Calculated properties

crystal, space group, theory, result
ReUB3, P6_3/mmc, DFT (r2SCAN), closest B–B contact distance 1.73 Å; shortest Re–B distance 2.31 Å; shortest U–B distance 2.58 Å
Na3Ce2CrS6, C2/m, DFT (r2SCAN), shortest Cr–S distance 2.51 Å; shortest Ce–S distance 2.83 Å; shortest Na–S distance 2.84 Å
Ga5Rh6Ta, Cmmm, DFT (r2SCAN), shortest Rh–Ga distance 2.59 Å; shortest Ta–Rh distance 2.65 Å
NpRb3F7, Cm, r2SCAN+U, shortest Np–F distance 2.21 Å; shortest Rb–F distance 2.73 Å
TiCoRuAl, F-43m, DFT (r2SCAN), shortest Co–Al distance 2.56 Å; shortest Ti–Co distance 2.56 Å; shortest Ti–Ru distance 2.56 Å
Sn3Au7, C2/m, DFT (r2SCAN), closest Au–Au contact distance 2.78 Å; shortest Au–Sn distance 2.78 Å
RuPrGe, P4/nmm, DFT (r2SCAN), shortest Ru–Ge distance 2.51 Å; shortest Pr–Ru distance 3.06 Å
ScU3Sb5, P6_3/mcm, r2SCAN+rVV10, shortest Sc–Sb distance 2.93 Å; closest Sb–Sb contact distance 3.12 Å; shortest U–Sb distance 3.18 Å
AlZn2LaGe, P4/nmm, DFT (r2SCAN), shortest Zn–Ge distance 2.48 Å; shortest Zn–Al distance 2.57 Å; shortest La–Ge distance 3.25 Å
Sr3Nb2O8, R-3m, DFT (r2SCAN), shortest Nb–O distance 1.83 Å; shortest Sr–O distance 2.38 Å
C10H4N2S2, P-1, r2SCAN+rVV10, shortest C–H distance 1.08 Å; shortest C–N distance 1.16 Å; closest C–C contact distance 1.38 Å; shortest C–S distance 1.72 Å
GaLiRbI3, P2_1/m, r2SCAN+rVV10, shortest Li–I distance 2.70 Å; shortest Ga–I distance 3.08 Å; shortest Rb–I distance 3.62 Å